Simulation summary

Q: What does r2SCAN+rVV10 on rescaled rev-vdW-DF2 geometries give for Ni substituting for one Si atom 0.3 Å below the Si-terminated (021) surface of TiSi2 in the C49 structure (b the longest axis and a the shortest) (remark: the same calculation in rev-vdW-DF2 missed its lab check on pure metals; the real surface would probably be partly covered by its own adatoms)?
A: The substitution energy relative to bulk Si and ferromagnetic bulk Ni is 0.37 eV and the segregation energy E_seg with respect to the same type of site at a depth of 5.1 Å (negative if this site is favoured) is 0.15 eV.